Calculated properties

crystal  system  functional  result
anticotunnite disodium sulfide  (010)-oriented surface, 10.8 Å film  HSE06  electron affinity 2.04 eV
L10 IrV  (110)-oriented surface, 7.7 Å film  vdW-DF-cx  density of states within about 0.2 eV of the Fermi level 1.321 states/eV per atom